Computed values

When CuAu-ordered InGaSb2 (space group P-4m2) is calculated with PET-OMat-S+D3(BJ) (machine-learned potential), the energy of mixing from InSb and GaSb in the F-43m structure is 14.16 meV/atom.